We ran r2SCAN+rVV10 on amorphous Hf72Sr28 oxide (remark: a learned potential made the glass) and found that its Cahill-Pohl minimum thermal conductivity at 300 K is 0.78 W/(m K), its Cahill-Pohl minimum thermal conductivity at high temperature is 0.85 W/(m K), its longitudinal speed of sound is 4.38 km/s and its transverse speed of sound is 2.24 km/s.
We ran r2SCAN+rVV10 on amorphous Ge11Si5Te68Se16 (remark: a learned potential made the glass; its conductivities tend to be high) and found that its Cahill-Pohl minimum thermal conductivity at 300 K is 0.23 W/(m K), its Cahill-Pohl minimum thermal conductivity at high temperature is 0.23 W/(m K), its longitudinal speed of sound is 2.14 km/s and its transverse speed of sound is 1.16 km/s.